DFT results

Pr3HoO6 (space group R-3), (11-23) surface / r²SCAN / surface energy 1.2 J/m²
(11-20)-oriented hexagonal zirconium(II) oxide surface (space group #189) / r²SCAN / surface energy 1.8 J/m²
Pb2TeSe (space group R-3m), (10-14) surface / r2SCAN+rVV10 / surface energy 0.4 J/m²
Ir2BeSi (space group Fm-3m), (100) surface / r²SCAN / surface energy 1.9 J/m²
(001)-oriented Ca<sub>8</sub>Y surface (space group #139) / r²SCAN / surface energy 0.5 J/m²
(210)-oriented TiTaN<sub>2</sub> surface (space group #123) / r²SCAN / surface energy 1.8 J/m²
ScSF (space group Cmcm), (150) surface / r²SCAN / surface energy 0.5 J/m²
(411)-oriented ordered BaHf<sub>0.75</sub>Ti<sub>0.25</sub>O<sub>3</sub> surface (space group #229) / r2SCAN+rVV10 / surface energy 1.5 J/m²
Cu2MgSiTe3S (space group Cm), (110) surface / r²SCAN / surface energy 0.4 J/m²
(310)-oriented LaNi<sub>2</sub>Al<sub>3</sub> surface (space group #63), spin-paired calculation / r²SCAN / surface energy 1.6 J/m²
(001)-oriented BaTl<sub>2</sub>Sb surface (space group #123) / r2SCAN+rVV10 / surface energy 0.4 J/m²
Mn3Cu (space group C2/m), (111) surface / r²SCAN / surface energy 1.6 J/m²